Simulation summary

Crystal; Case; Method; Remark; Harmonic wavenumber [cm⁻¹]
alpha-gallium(III) nitride; Na incorporated on the Ga sublattice (Na_Ga), charge -2, C3v symmetry, local vibrational mode: the 5th highest of 7, 2-fold degenerate, in a phonon gap; r2SCAN; its lab check passed, but had no case like this; 508